amorphous multicomponent oxide with In, Ga and Zn cations in a mole ratio of 1:4:1, Ga atom (bonded to 4 O; 3.65 Å from the defect) at an O vacancy (charge 0; the missing O was bonded to 1 In, 1 Ga and 2 Zn; nearest metals Zn at 1.7 Å, In at 1.7 Å, Zn at 1.8 Å, Ga at 2.4 Å and Ga at 3.6 Å) | HSE06 on r²SCAN geometries (remark: such values missed their lab check; a learned potential made the glass) | nuclear quadrupole coupling constant C_Q of ⁷¹Ga: 25.1 MHz